a-Sb$_{47}$As$_{15}$Te$_{29}$S$_{9}$ by r2SCAN with HSE06's shift (remark: a learned potential made the glass) -> n at 1550 nm 5.047